First-principles data

## 4H-SiC [P63mc], Mg on Si's site, 4H polytype, charge +1, spin 3/2, on the quasi-cubic site of Si, about C3v symmetry, nucleus: Mg with 4 C at 2.11 to 2.16 Å, part of the defect, 2.11 Å from the atom with the most spin
HSE06 hybrid DFT results
remark: the isotropic part lacks core polarization
²⁵Mg A-tensor eigenvalue closest to zero: 11.4 MHz
intermediate-magnitude principal value of the ²⁵Mg hyperfine tensor: 11.4 MHz
²⁵Mg principal hyperfine coupling constant of largest magnitude: 11.6 MHz